van der Waals heterostructure of monolayer GaSe on polar monolayer In2Te3 (α-In2Se3 structure), (2×2)/(√3×√3)R30° supercell, polar layer strained to match, polarization pointing away from GaSe on its octahedral side by HSE06 on r²SCAN+rVV10 geometries (remark: not checked against measurements) => conduction band offset of GaSe relative to the polar layer 1.292 eV, GaSe CBM referenced to the vacuum level on the polar-layer side -2.353 eV
bilayer of one GaSe-type InS layer on one polar α-In2Se3-type Ga2Se3 layer, 1×1 to 1×1 matching with the polar layer strained, dipole pointing at GaSe-type InS on the fourfold side by r²SCAN+rVV10 (remark: not checked against measurements) => conduction band offset (GaSe-type InS's edge minus the polar layer's) -0.612 eV, conduction band edge of GaSe-type InS relative to the vacuum below the polar layer -5.613 eV